Simulation summary

At the PET-OMat-S (machine-learned potential) level, ScCoBN (P4/nmm, no. 129) shows a wavenumber of the lowest-lying optical phonon at the Brillouin zone centre (negative if imaginary) of 163.8 cm⁻¹.
At the PET-OMat-S+D3(BJ) (machine-learned potential) level, WMo3Se4Te4 (Cm, no. 8) shows a wavenumber of the lowest-lying optical phonon at the Brillouin zone centre (negative if imaginary) of 64.82 cm⁻¹.
At the SevenNet-0 (machine-learned potential) level, TiV2Mn (Immm, no. 71) (remark: doubtful: it relaxed to a cell whose proportions differ from the given one's by over 8%) shows a wavenumber of the lowest-lying optical phonon at the Brillouin zone centre (negative if imaginary) of 142.2 cm⁻¹.
According to SevenNet-0 (machine-learned potential), Y2BiSbO8 (Cmmm, no. 65) has a wavenumber of the lowest-lying optical phonon at the Brillouin zone centre (negative if imaginary) of 99.21 cm⁻¹.
According to rVV10, Sn2SSe3 (Cm, no. 8) has a wavenumber of the lowest-lying optical phonon at the Brillouin zone centre (negative if imaginary) of 25.76 cm⁻¹.
At the PBEsol level, Ta3V2Mo3 (Immm, no. 71) shows a wavenumber of the lowest-lying optical phonon at the Brillouin zone centre (negative if imaginary) of 92.35 cm⁻¹.
At the PET-OMat-S (machine-learned potential) level, Ti3MoRh2 (P-3m1, no. 164) shows a wavenumber of the lowest-lying optical phonon at the Brillouin zone centre (negative if imaginary) of 97.95 cm⁻¹.
At the PBEsol level, RuTlTeO6 (P312, no. 149) shows a wavenumber of the lowest-lying optical phonon at the Brillouin zone centre (negative if imaginary) of 83.83 cm⁻¹.
According to rVV10, YBiO2I2 (P4mm, no. 99) has a wavenumber of the lowest-lying optical phonon at the Brillouin zone centre (negative if imaginary) of 48.13 cm⁻¹.
According to EAM (force field), ZrPtCuAl (F-43m, no. 216) has a wavenumber of the lowest-lying optical phonon at the Brillouin zone centre (negative if imaginary) of 121.7 cm⁻¹.
According to PET-OMAD-S (machine-learned potential), Ru5Pt (P-6m2, no. 187) has a wavenumber of the lowest-lying optical phonon at the Brillouin zone centre (negative if imaginary) of 73.28 cm⁻¹.
According to MACE-MPA-0 (machine-learned potential), Co2ZnSn4 (R-3m) has a wavenumber of the lowest-lying optical phonon at the Brillouin zone centre (negative if imaginary) of 65.46 cm⁻¹.
According to PBEsol, Sc2MnRh3 (Cmmm, no. 65) has a wavenumber of the lowest-lying optical phonon at the Brillouin zone centre (negative if imaginary) of 108.6 cm⁻¹.
According to PBEsol, Sc4ZrZn (P4/mmm, no. 123) has a wavenumber of the lowest-lying optical phonon at the Brillouin zone centre (negative if imaginary) of 71.18 cm⁻¹.
At the PBEsol level, Cd2Hg3S2Te3 (R3m, no. 160) shows a wavenumber of the lowest-lying optical phonon at the Brillouin zone centre (negative if imaginary) of 16.53 cm⁻¹.
At the PBEsol level, LiVTiSe4 (Cm) shows a wavenumber of the lowest-lying optical phonon at the Brillouin zone centre (negative if imaginary) of 82.18 cm⁻¹.